crystal & symmetry & case & functional & remark & result \\
\hline
indium gallium zinc oxide (ZnInGaO4) & R3m, rhombohedral & Fe(In), ordered configuration, +2 charge state, 3 unpaired spins, carrier scattering excluded, defect density 1e20 cm⁻³ & HSE06 (partly with r2SCAN force constants) + T-matrix and Boltzmann transport & the same calculation in r2SCAN missed its lab check on dopants that give free carriers; leaves out scattering by the defect's spin or reorientation; the change in the bonds probably reaches beyond the atoms calculated; the real, disordered material conducts heat much less well & avg. phonon-defect scattering rate (ΔM only, f = 0.5 THz) 0.0037 ns⁻¹; avg. phonon-defect scattering rate (ΔM only, f = 1 THz) 0.057 ns⁻¹; avg. phonon-defect scattering rate (ΔM only, f = 1.5 THz) 0.30 ns⁻¹; avg. phonon-defect scattering rate (ΔM only, f = 2 THz) 0.78 ns⁻¹; avg. phonon-defect scattering rate (ΔM only, f = 3 THz) 10 ns⁻¹; avg. phonon-defect scattering rate (ΔM only, f = 4 THz) 13 ns⁻¹ \\
(0001) face of ruthenium with 25% of its hcp hollows filled by oxygen in a 2×2 superstructure & - & N atom (bonded to H and 2 C) of intact adsorbed imidazole, surface coverage 0.99 nm⁻² & RPBE ΔSCF on r2SCAN+rVV10 geometries & its lab check passed, but had no case like this; the hole is probably overscreened in this small cell & BE(N 1s) relative to the Fermi edge with single-line experimental calibration 401.25 eV \\
the gas-phase protolysis Al(C2H5)3 + CH3OH → Al(C2H5)2(CH3O) + C2H6 & - & - & transition-state theory with Eckart tunneling on PW6B95-D3(BJ)//ωB97X-D3(BJ) & the same calculation in ωB97M-V missed its lab check on rates; overstated, as the saddle lies below the reactants & log10 k at 100 °C (high-pressure limit, k in cm³ molecule⁻¹ s⁻¹) -12.0; log10 k at 200 °C (high-pressure limit, k in cm³ molecule⁻¹ s⁻¹) -12.5; log10 k at 300 °C (high-pressure limit, k in cm³ molecule⁻¹ s⁻¹) -12.8; log10 k at 400 °C (high-pressure limit, k in cm³ molecule⁻¹ s⁻¹) -13.0 \\
CoCl2⁺ + O + 2e⁻ channel in electron ionization of gaseous CoOCl2 & - & - & PBE0-D3(BJ)//ωB97X-D3(BJ) & not checked against measurements & thermochemical threshold at 0 K 12.06 eV \\
MoO2 adsorbed on Si-terminated Mo3Si(110) & - & - & r2SCAN+rVV10//rev-vdW-DF2 & the same calculation in rev-vdW-DF2 missed its lab check & adsorption energy (negative values indicate binding) -5.94 eV; E_form (ref. Mo(s), H2O(g), H2(g)) -1.50 eV \\
indium zinc oxide (amorphous, 1 In per 3 Zn) & - & In atom (bonded to 5 O; 2.18 Å from the defect) at an O vacancy (charge +2; the missing O was bonded to 1 In and 3 Zn; nearest metals Zn at 2.1 Å, In at 2.2 Å, Zn at 2.3 Å, Zn at 2.4 Å and In at 3.4 Å) & r2SCAN & not checked against measurements; a learned potential made the glass; includes a lasting rearrangement of the glass; without the cell's charged background, about 0.2 eV higher per unit of positive charge; with the core hole its sign may differ & initial-state In 1s core-level shift (CLS) from the mean In binding energy in the defect-free film 0.35 eV; initial-state In 1s core-level binding energy shift relative to the same atom in the defect-free structure 0.15 eV \\
fluorinated wurtzite ZnO(10-10), with 11.9 F per nm² & - & top Zn atom (originally bonded to 4 F and 1 O) carrying 2 OCH3 (the surface has 2 F fewer), 1.34 nm² cell & r2SCAN+rVV10 & the surface is metastable, as it has a lower form & QTAIM charge of the Zn atom 1.39 e; Q_Bader(ligands, total) -1.26 e; displacement of the Zn atom away from the surface -0.04 Å; minimum Zn-surface bond length 1.99 Å; CN of Zn to the surface (remaining bonds, excluding ligands) 3 \\
silicon carbide (SiC) & P63mc, hexagonal & interstitial silicon at the basal 90° Shockley partial with an carbon core, 4H polytype, Burgers vector 1/3⟨1-100⟩, line along ⟨11-20⟩, glide plane (0001), core structure: glide set, with the double-period reconstruction, one defect per 12.3 Å of line & r2SCAN & this method missed its lab check in Si & defect–dislocation binding energy at midgap E_F, q = +1 at the core and q = +2 in the bulk, positive for attraction 5.55 eV; dislocation binding energy of the defect with charge +2, positive if attractive 4.89 eV; dislocation binding energy of the defect with charge +1, positive if attractive 6.35 eV; dislocation binding energy of the defect with charge 0, positive if attractive 6.59 eV \\
a free-standing (10-10) film of 6 cation layers cut from wurtzite (P63mc) GaN & - & 2×1 cell, with 2 HCl taken up on each face per 33 Å² cell & r2SCAN+rVV10 & not checked against measurements & Δd_1,2/d_bulk (cation layers counted from the surface, average of both surfaces) 0.3 %; Δd_2,3/d_bulk (cation layers counted from the surface, average of both surfaces) -0.1 %; Δd_3,4/d_bulk (cation layers counted from the surface, average of both surfaces) -0.1 % \\
bare Cu(111) & - & band of the skeletal bend at CH bonded to two C (mixed with the skeletal bend at CH bonded to two C and Cu; the 4th highest in wavenumber of 5 such; one mode per cell) at the reacting site after the step aniline → NHPh* + H* (aniline dissociates at a bond to H), 0.9 nm² cell & r2SCAN+rVV10 & not checked against measurements; the product may have lower forms & IR intensity per cell with the field normal to the surface 0.0 km/mol \\
an O vacancy in a stack of amorphous ZrO2 between Pt(111) electrodes & - & 5.9 Å from the electrode's outer plane at interface 1, in the amorphous ZrO2, at a site bonded to 3 Zr, 9.9×10¹³ per cm² & HSE06 & one site in one model; the defect moves or rebonds away from this site; includes another atom's leaving its site; only metastable here; includes a wider rearrangement of the stack; a lone defect's would differ; run without spin; not checked against measurements & defect formation energy at the electrode Fermi level, referenced to O2 molecules 3.85 eV; O scavenging energy, site to electrode interstitial (negative if favorable) 4.74 eV; energy cost of taking O from this site to the nearer interface (negative = energy gain) 2.46 eV \\
gas-phase dissociative ionization e⁻ + Se(vinyl) → Se + C2H3⁺ + 2 e⁻ & - & - & ωB97M-V//ωB97X-D3(BJ) & not checked against measurements & thermochemical threshold at 0 K 11.65 eV \\
dissociative electron capture by gaseous SnBr2I to give SnBr2⁻ and atomic iodine & - & - & r2SCAN-D4//ωB97X-D3(BJ) & not checked against measurements & thermochemical threshold at 0 K -0.74 eV \\
one Mo atom on suspended single-layer 1H-WS2 with two vertically aligned S vacancies, one per face & - & - & r2SCAN+rVV10 & not checked against measurements; assumes that the spin changes freely & ΔE‡ for passage through the sheet, relative to the landing site 3.37 eV \\
bare TiN(100) & - & ordered monolayer of the phosphonic acid C11H25O3P (R-PO(OH)2 → RPO3H* + ½ H2, R = undecyl), 3.2 molecules per nm², 2 per cell & optB88-vdW on rev-vdW-DF2 geometries & not checked against measurements; noisy by about 0.05 eV & work function of the bare surface 3.19 eV \\
additional ruthenium atom in the amorphous HfO2 matrix & - & net charge +2, mean of the cells & r2SCAN & a learned potential made the glass & Bader charge of Ru in the initial-state minimum before the hop 1.09 e; total spin moment at the initial state (IS) of the hop 0 Bohr magnetons; d_min(Ru–X), X = any atom, migration initial state 2.04 Å; distortion energy of the amorphous matrix in the initial state of migration 2.61 eV \\